Crystal  Case  Functional  Remark  Calculated Γ-point band gap (94-atom sheet supercell) [eV]
one Cl2 molecule on free-standing monolayer h-BN with a ten-atom hole (two fused rings) whose 8 rim atoms each carry one H  the relaxed defect's two sides differ, and one is called the upper, in its physisorption well on the upper side  HSE06-D3(BJ) on r2SCAN+rVV10 geometries  the molecule can also react with the sheet  3.59